Computed values

Calculations on a hexagonal MoTe2(0001)/rock-salt MgO(100) junction with r2SCAN+rVV10 yield a separation work of 0.41 J m-2, a shortest interatomic distance across the interface of 3.29 Å and a dipole potential step across the interface of -0.01 eV.
With r²SCAN, we obtain for crystalline TiWC2 on amorphous HfO2 with 2 O/nm² between them (remark: a learned potential made the glass; this method failed its lab check) an effective metal work function of 5.009 eV.
Calculations on γ-Li3PO4(100) with an α-BiTaO4(100) overlayer with r2SCAN+rVV10 with HSE06 band edges yield a barrier height for holes going from BiTaO4 to Li3PO4 of 0.81 eV and a barrier height for electrons going from Li3PO4 to BiTaO4 of -2.94 eV.
With r2SCAN+rVV10 with HSE06 band edges, we obtain for monoclinic ZrS3(001) with a tetragonal SrTiN2(001) overlayer a barrier height for holes going from SrTiN2 to ZrS3 of 1.31 eV and a barrier height for electrons going from ZrS3 to SrTiN2 of 1.26 eV.
Calculations on a Be5Au contact to Ge(100) with r2SCAN with HSE06 band edges (remark: this method failed its lab check) yield an n-SBH of 0.61 eV and a p-SBH of 0.04 eV.
With r2SCAN+rVV10, we obtain for a cubic FeCo(110)/orthorhombic InPO4(112) junction (remark: this method failed a lab check: work of separation) a separation work of 1.66 J m-2.
With r2SCAN+rVV10, we obtain for the As(01-12)–single-layer MoSe2 interface a rigid work of separation of 0.387 J m-2, an interfacial spacing of 3.266 Å, a work function Φ of the contact of 4.542 eV and a VL shift on addition of the two-dimensional layer of -0.059 eV.
With r2SCAN+rVV10 with HSE06 band edges, we obtain for P42/mnm MgF2(100) on I-42d CdSnAs2(101) a barrier height for holes going from MgF2 to CdSnAs2 of -6.16 eV and a barrier height for electrons going from CdSnAs2 to MgF2 of 3.28 eV.